Q: What does DFT-r2SCAN give for monoclinic IrPdO4 in P2/m (spin-paired calculation)?
A: The formation energy from the elements is -0.71 eV per atom.

Task: estimate the r²SCAN+U result for tetragonal CuRbF4 in I4/mcm.
Answer: formation energy from the elements -2.09 eV per atom

Q: What does r²SCAN+rVV10 give for orthorhombic In3AgBa6 in Amm2?
A: The formation energy from the elements is -0.37 eV per atom.

Q: What does r²SCAN+rVV10 give for orthorhombic ordered Mg0.75Zn0.25S in Pmn21?
A: The formation energy from the elements is -1.48 eV per atom.

Task: estimate the DFT-r2SCAN result for HoFe3Ge2 in P63/mmc.
Answer: formation energy from the elements -0.38 eV per atom

Task: estimate the r²SCAN+rVV10 result for BaHfN2 in P4/nmm.
Answer: formation energy from the elements -1.65 eV per atom

Q: What does DFT-r2SCAN give for trigonal Os7Mn2 in P-3m1?
A: The formation energy from the elements is 0.26 eV per atom.

Task: estimate the DFT-r2SCAN result for Nd5Ta2O12 in C2/m.
Answer: formation energy from the elements -3.51 eV per atom

Task: estimate the DFT-PBEsol result for cubic Ta63HfN64 in Fm-3m.
Answer: formation energy from the elements -1.06 eV per atom

Task: estimate the DFT-r2SCAN result for tetragonal Zn12Y in I4/mmm.
Answer: formation energy from the elements -0.22 eV per atom

Q: What does DFT-r2SCAN give for ε-Ag2V4O11 in C2/m?
A: The formation energy from the elements is -2.13 eV per atom.

Q: What does r²SCAN+rVV10 give for orthorhombic Y3Sb2Se in Immm?
A: The formation energy from the elements is -1.64 eV per atom.